- ZnMgSeS (space group P3m1), temperature: 300, mass of: Mg, mass: 112.3: Boltzmann equation in the hybrid HSE06, with Mg's mass set to 112.3 direction-averaged lattice thermal conductivity κ_lat at 300 K from the HSE06 phonon BTE with one element's atomic mass altered 16.16 W m⁻¹ K⁻¹, κL along the highest-κL direction with one element's mass modified (BTE, HSE06, 300 K) 17.20 W m⁻¹ K⁻¹, phonon thermal conductivity κph in the lowest-κ direction at 300 K, from the Boltzmann equation with the HSE06 hybrid functional and a modified mass for one element 14.08 W m⁻¹ K⁻¹, HSE06 BTE anisotropy factor of κ_lat (max/min over directions) at T = 300 K with the mass of one atomic species changed 1.22, average κL without isotope scattering at 300 K (HSE06 BTE, one element's mass modified) 17.37 W m⁻¹ K⁻¹, average phonon linewidth-to-frequency ratio at 300 K from the HSE06 Boltzmann transport equation with the mass of one element altered 1.10 %
- VCrMgO4 (space group Imma), temperature: 300, grain: 50, mass of: O, mass: 64.0: Boltzmann equation in the hybrid HSE06, with O's mass set to 64 (remark: without scattering by spins) direction-averaged lattice thermal conductivity κ_lat at 300 K from the HSE06 phonon BTE with one element's atomic mass altered 17.85 W m⁻¹ K⁻¹, κL along the highest-κL direction with one element's mass modified (BTE, HSE06, 300 K) 19.10 W m⁻¹ K⁻¹, phonon thermal conductivity κph in the lowest-κ direction at 300 K, from the Boltzmann equation with the HSE06 hybrid functional and a modified mass for one element 15.74 W m⁻¹ K⁻¹, HSE06 BTE anisotropy factor of κ_lat (max/min over directions) at T = 300 K with the mass of one atomic species changed 1.21, average κL without isotope scattering at 300 K (HSE06 BTE, one element's mass modified) 17.93 W m⁻¹ K⁻¹, κ_lat(300 K) along the a axis from the BTE with HSE06 force constants and mass substitution on one element 15.74 W m⁻¹ K⁻¹
- wurtzite LaN, temperature: 300, mass of: N, mass: 68.0: Boltzmann equation in the hybrid HSE06, with N's mass set to 68 direction-averaged lattice thermal conductivity κ_lat at 300 K from the HSE06 phonon BTE with one element's atomic mass altered 15.26 W m⁻¹ K⁻¹, κL along the highest-κL direction with one element's mass modified (BTE, HSE06, 300 K) 18.11 W m⁻¹ K⁻¹, phonon thermal conductivity κph in the lowest-κ direction at 300 K, from the Boltzmann equation with the HSE06 hybrid functional and a modified mass for one element 13.84 W m⁻¹ K⁻¹, HSE06 BTE anisotropy factor of κ_lat (max/min over directions) at T = 300 K with the mass of one atomic species changed 1.31, average κL without isotope scattering at 300 K (HSE06 BTE, one element's mass modified) 15.27 W m⁻¹ K⁻¹, average phonon linewidth-to-frequency ratio at 300 K from the HSE06 Boltzmann transport equation with the mass of one element altered 1.08 %
- WY6O12 (space group R-3), temperature: 300, mass of: W, mass: 88.9: Boltzmann equation in the hybrid HSE06, with W's mass set to 88.9 direction-averaged lattice thermal conductivity κ_lat at 300 K from the HSE06 phonon BTE with one element's atomic mass altered 4.01 W m⁻¹ K⁻¹, κL along the highest-κL direction with one element's mass modified (BTE, HSE06, 300 K) 4.76 W m⁻¹ K⁻¹, phonon thermal conductivity κph in the lowest-κ direction at 300 K, from the Boltzmann equation with the HSE06 hybrid functional and a modified mass for one element 3.63 W m⁻¹ K⁻¹, HSE06 BTE anisotropy factor of κ_lat (max/min over directions) at T = 300 K with the mass of one atomic species changed 1.31, average κL without isotope scattering at 300 K (HSE06 BTE, one element's mass modified) 4.01 W m⁻¹ K⁻¹, average phonon linewidth-to-frequency ratio at 300 K from the HSE06 Boltzmann transport equation with the mass of one element altered 2.60 %
- Ca2SrO3 (space group P-3m1), temperature: 300, mass of: Sr, mass: 40.1: Boltzmann equation in the hybrid HSE06, with Sr's mass set to 40.1 direction-averaged lattice thermal conductivity κ_lat at 300 K from the HSE06 phonon BTE with one element's atomic mass altered 13.95 W m⁻¹ K⁻¹, κL along the highest-κL direction with one element's mass modified (BTE, HSE06, 300 K) 15.17 W m⁻¹ K⁻¹, phonon thermal conductivity κph in the lowest-κ direction at 300 K, from the Boltzmann equation with the HSE06 hybrid functional and a modified mass for one element 13.33 W m⁻¹ K⁻¹, HSE06 BTE anisotropy factor of κ_lat (max/min over directions) at T = 300 K with the mass of one atomic species changed 1.14, average κL without isotope scattering at 300 K (HSE06 BTE, one element's mass modified) 14.19 W m⁻¹ K⁻¹, average phonon linewidth-to-frequency ratio at 300 K from the HSE06 Boltzmann transport equation with the mass of one element altered 1.95 %
- ZnSr2S3 (space group Pnma), temperature: 300, mass of: Sr, mass: 137.3: Boltzmann equation in the hybrid HSE06, with Sr's mass set to 137.3 direction-averaged lattice thermal conductivity κ_lat at 300 K from the HSE06 phonon BTE with one element's atomic mass altered 1.60 W m⁻¹ K⁻¹, κL along the highest-κL direction with one element's mass modified (BTE, HSE06, 300 K) 2.37 W m⁻¹ K⁻¹, phonon thermal conductivity κph in the lowest-κ direction at 300 K, from the Boltzmann equation with the HSE06 hybrid functional and a modified mass for one element 1.15 W m⁻¹ K⁻¹, HSE06 BTE anisotropy factor of κ_lat (max/min over directions) at T = 300 K with the mass of one atomic species changed 2.06, average κL without isotope scattering at 300 K (HSE06 BTE, one element's mass modified) 1.62 W m⁻¹ K⁻¹, average phonon linewidth-to-frequency ratio at 300 K from the HSE06 Boltzmann transport equation with the mass of one element altered 2.46 %
- Ca3SrO4 (space group C2/m), temperature: 300, mass of: Sr, mass: 54.9: Boltzmann equation in the hybrid HSE06, with Sr's mass set to 54.9 direction-averaged lattice thermal conductivity κ_lat at 300 K from the HSE06 phonon BTE with one element's atomic mass altered 9.80 W m⁻¹ K⁻¹, κL along the highest-κL direction with one element's mass modified (BTE, HSE06, 300 K) 11.13 W m⁻¹ K⁻¹, phonon thermal conductivity κph in the lowest-κ direction at 300 K, from the Boltzmann equation with the HSE06 hybrid functional and a modified mass for one element 8.57 W m⁻¹ K⁻¹, HSE06 BTE anisotropy factor of κ_lat (max/min over directions) at T = 300 K with the mass of one atomic species changed 1.30, average κL without isotope scattering at 300 K (HSE06 BTE, one element's mass modified) 9.91 W m⁻¹ K⁻¹, average phonon linewidth-to-frequency ratio at 300 K from the HSE06 Boltzmann transport equation with the mass of one element altered 2.10 %
- HgLu2O4 (space group C2/m), temperature: 300, grain: 20, mass of: Hg, mass: 24.0: Boltzmann equation in the hybrid HSE06, with Hg's mass set to 24 direction-averaged lattice thermal conductivity κ_lat at 300 K from the HSE06 phonon BTE with one element's atomic mass altered 3.38 W m⁻¹ K⁻¹, κL along the highest-κL direction with one element's mass modified (BTE, HSE06, 300 K) 3.86 W m⁻¹ K⁻¹, phonon thermal conductivity κph in the lowest-κ direction at 300 K, from the Boltzmann equation with the HSE06 hybrid functional and a modified mass for one element 2.80 W m⁻¹ K⁻¹, HSE06 BTE anisotropy factor of κ_lat (max/min over directions) at T = 300 K with the mass of one atomic species changed 1.38, average κL without isotope scattering at 300 K (HSE06 BTE, one element's mass modified) 3.38 W m⁻¹ K⁻¹, average phonon linewidth-to-frequency ratio at 300 K from the HSE06 Boltzmann transport equation with the mass of one element altered 3.24 %
- Zn2MgTe3 (space group Cc), temperature: 300, mass of: Mg, mass: 65.4: Boltzmann equation in the hybrid HSE06, with Mg's mass set to 65.4 direction-averaged lattice thermal conductivity κ_lat at 300 K from the HSE06 phonon BTE with one element's atomic mass altered 10.84 W m⁻¹ K⁻¹, κL along the highest-κL direction with one element's mass modified (BTE, HSE06, 300 K) 11.51 W m⁻¹ K⁻¹, phonon thermal conductivity κph in the lowest-κ direction at 300 K, from the Boltzmann equation with the HSE06 hybrid functional and a modified mass for one element 10.42 W m⁻¹ K⁻¹, HSE06 BTE anisotropy factor of κ_lat (max/min over directions) at T = 300 K with the mass of one atomic species changed 1.10, average κL without isotope scattering at 300 K (HSE06 BTE, one element's mass modified) 11.10 W m⁻¹ K⁻¹, average phonon linewidth-to-frequency ratio at 300 K from the HSE06 Boltzmann transport equation with the mass of one element altered 1.04 %
- Ni4MgO8 (space group R-3m), temperature: 300, mass of: Mg, mass: 58.7: Boltzmann equation in the hybrid HSE06, with Mg's mass set to 58.7 (remark: without scattering by spins, k-mesh untested) direction-averaged lattice thermal conductivity κ_lat at 300 K from the HSE06 phonon BTE with one element's atomic mass altered 23.05 W m⁻¹ K⁻¹, κL along the highest-κL direction with one element's mass modified (BTE, HSE06, 300 K) 30.55 W m⁻¹ K⁻¹, phonon thermal conductivity κph in the lowest-κ direction at 300 K, from the Boltzmann equation with the HSE06 hybrid functional and a modified mass for one element 8.04 W m⁻¹ K⁻¹, HSE06 BTE anisotropy factor of κ_lat (max/min over directions) at T = 300 K with the mass of one atomic species changed 3.80, average κL without isotope scattering at 300 K (HSE06 BTE, one element's mass modified) 24.04 W m⁻¹ K⁻¹, κ_lat(300 K) along the a axis from the BTE with HSE06 force constants and mass substitution on one element 30.55 W m⁻¹ K⁻¹
- CuTaO3 (space group C2/m), temperature: 300, mass of: Cu, mass: 254.0: Boltzmann equation in the hybrid HSE06, with Cu's mass set to 254 direction-averaged lattice thermal conductivity κ_lat at 300 K from the HSE06 phonon BTE with one element's atomic mass altered 4.06 W m⁻¹ K⁻¹, κL along the highest-κL direction with one element's mass modified (BTE, HSE06, 300 K) 6.73 W m⁻¹ K⁻¹, phonon thermal conductivity κph in the lowest-κ direction at 300 K, from the Boltzmann equation with the HSE06 hybrid functional and a modified mass for one element 2.56 W m⁻¹ K⁻¹, HSE06 BTE anisotropy factor of κ_lat (max/min over directions) at T = 300 K with the mass of one atomic species changed 2.63, average κL without isotope scattering at 300 K (HSE06 BTE, one element's mass modified) 4.10 W m⁻¹ K⁻¹, average phonon linewidth-to-frequency ratio at 300 K from the HSE06 Boltzmann transport equation with the mass of one element altered 2.30 %
- IrMnO4 (space group I41md), temperature: 300, mass of: Ir, mass: 55.0: Boltzmann equation in the hybrid HSE06, with Ir's mass set to 55 (remark: without scattering by spins) direction-averaged lattice thermal conductivity κ_lat at 300 K from the HSE06 phonon BTE with one element's atomic mass altered 60.48 W m⁻¹ K⁻¹, κL along the highest-κL direction with one element's mass modified (BTE, HSE06, 300 K) 77.67 W m⁻¹ K⁻¹, phonon thermal conductivity κph in the lowest-κ direction at 300 K, from the Boltzmann equation with the HSE06 hybrid functional and a modified mass for one element 51.88 W m⁻¹ K⁻¹, HSE06 BTE anisotropy factor of κ_lat (max/min over directions) at T = 300 K with the mass of one atomic species changed 1.50, average κL without isotope scattering at 300 K (HSE06 BTE, one element's mass modified) 60.63 W m⁻¹ K⁻¹, κ_lat(300 K) along the a axis from the BTE with HSE06 force constants and mass substitution on one element 51.88 W m⁻¹ K⁻¹
- MgCd2Te3 (space group Imm2), temperature: 300, grain: 20, mass of: Mg, mass: 112.4: Boltzmann equation in the hybrid HSE06, with Mg's mass set to 112.4 direction-averaged lattice thermal conductivity κ_lat at 300 K from the HSE06 phonon BTE with one element's atomic mass altered 6.48 W m⁻¹ K⁻¹, κL along the highest-κL direction with one element's mass modified (BTE, HSE06, 300 K) 6.66 W m⁻¹ K⁻¹, phonon thermal conductivity κph in the lowest-κ direction at 300 K, from the Boltzmann equation with the HSE06 hybrid functional and a modified mass for one element 6.32 W m⁻¹ K⁻¹, HSE06 BTE anisotropy factor of κ_lat (max/min over directions) at T = 300 K with the mass of one atomic species changed 1.05, average κL without isotope scattering at 300 K (HSE06 BTE, one element's mass modified) 6.60 W m⁻¹ K⁻¹, average phonon linewidth-to-frequency ratio at 300 K from the HSE06 Boltzmann transport equation with the mass of one element altered 1.79 %
- Ga3CuAs2Te2 (space group P-4m2), temperature: 300, mass of: Te, mass: 74.9: Boltzmann equation in the hybrid HSE06, with Te's mass set to 74.9 direction-averaged lattice thermal conductivity κ_lat at 300 K from the HSE06 phonon BTE with one element's atomic mass altered 12.49 W m⁻¹ K⁻¹, κL along the highest-κL direction with one element's mass modified (BTE, HSE06, 300 K) 14.17 W m⁻¹ K⁻¹, phonon thermal conductivity κph in the lowest-κ direction at 300 K, from the Boltzmann equation with the HSE06 hybrid functional and a modified mass for one element 9.13 W m⁻¹ K⁻¹, HSE06 BTE anisotropy factor of κ_lat (max/min over directions) at T = 300 K with the mass of one atomic species changed 1.55, average κL without isotope scattering at 300 K (HSE06 BTE, one element's mass modified) 12.67 W m⁻¹ K⁻¹, average phonon linewidth-to-frequency ratio at 300 K from the HSE06 Boltzmann transport equation with the mass of one element altered 1.07 %
- BeMgS2 (space group I-42d), temperature: 300, grain: 20, mass of: S, mass: 127.6: Boltzmann equation in the hybrid HSE06, with S's mass set to 127.6 direction-averaged lattice thermal conductivity κ_lat at 300 K from the HSE06 phonon BTE with one element's atomic mass altered 22.13 W m⁻¹ K⁻¹, κL along the highest-κL direction with one element's mass modified (BTE, HSE06, 300 K) 23.53 W m⁻¹ K⁻¹, phonon thermal conductivity κph in the lowest-κ direction at 300 K, from the Boltzmann equation with the HSE06 hybrid functional and a modified mass for one element 19.33 W m⁻¹ K⁻¹, HSE06 BTE anisotropy factor of κ_lat (max/min over directions) at T = 300 K with the mass of one atomic species changed 1.22, average κL without isotope scattering at 300 K (HSE06 BTE, one element's mass modified) 23.60 W m⁻¹ K⁻¹, average phonon linewidth-to-frequency ratio at 300 K from the HSE06 Boltzmann transport equation with the mass of one element altered 0.54 %
- GaInZnO4 (space group R3m), temperature: 300, grain: 20, mass of: In, mass: 175.0: Boltzmann equation in the hybrid HSE06, with In's mass set to 175 direction-averaged lattice thermal conductivity κ_lat at 300 K from the HSE06 phonon BTE with one element's atomic mass altered 20.46 W m⁻¹ K⁻¹, κL along the highest-κL direction with one element's mass modified (BTE, HSE06, 300 K) 22.38 W m⁻¹ K⁻¹, phonon thermal conductivity κph in the lowest-κ direction at 300 K, from the Boltzmann equation with the HSE06 hybrid functional and a modified mass for one element 16.62 W m⁻¹ K⁻¹, HSE06 BTE anisotropy factor of κ_lat (max/min over directions) at T = 300 K with the mass of one atomic species changed 1.35, average κL without isotope scattering at 300 K (HSE06 BTE, one element's mass modified) 20.77 W m⁻¹ K⁻¹, average phonon linewidth-to-frequency ratio at 300 K from the HSE06 Boltzmann transport equation with the mass of one element altered 1.41 %